At the r2SCAN level, ZrZnSi [Pnma] shows a resistivity times mean free path along worst axis of 46.9 ×10⁻¹⁶ Ω m².
According to r2SCAN, CePd2Si2 [I4/mmm] has a resistivity times mean free path along worst axis of 18.1 ×10⁻¹⁶ Ω m².
According to r2SCAN, orthorhombic La6IrZn5 [Cmmm] has a resistivity times mean free path along worst axis of 21.2 ×10⁻¹⁶ Ω m².
At the r2SCAN level, orthorhombic LaAg2Zn [Cmcm] shows a resistivity times mean free path along worst axis of 14.0 ×10⁻¹⁶ Ω m².
According to r2SCAN, monoclinic In2Al [C2/c] has a resistivity times mean free path along worst axis of 8.79 ×10⁻¹⁶ Ω m².
According to r2SCAN, monoclinic Rh4GeSi3 [Pm] has a resistivity times mean free path along worst axis of 90.3 ×10⁻¹⁶ Ω m².
According to r²SCAN+rVV10, hexagonal CaHfSe3 [P63/mmc] has a resistivity times mean free path along worst axis of 436 ×10⁻¹⁶ Ω m².
According to r2SCAN, tetragonal Ti2Ni9Sb [P4/mmm] has a resistivity times mean free path along worst axis of 51.1 ×10⁻¹⁶ Ω m².
At the r2SCAN level, tetragonal NiPt2Au [P4/mmm] shows a resistivity times mean free path along worst axis of 10.5 ×10⁻¹⁶ Ω m² and a spin polarisation of current of 32 %.
At the r2SCAN level, NdCo2B2 [P21/c] shows a resistivity times mean free path along worst axis of 51.5 ×10⁻¹⁶ Ω m².
According to r2SCAN, tetragonal ScRu2IrC [P4/mmm] has a resistivity times mean free path along worst axis of 19.6 ×10⁻¹⁶ Ω m².
According to r²SCAN+rVV10, Y2PI2 [P-3m1] has a resistivity times mean free path along worst axis of 853 ×10⁻¹⁶ Ω m².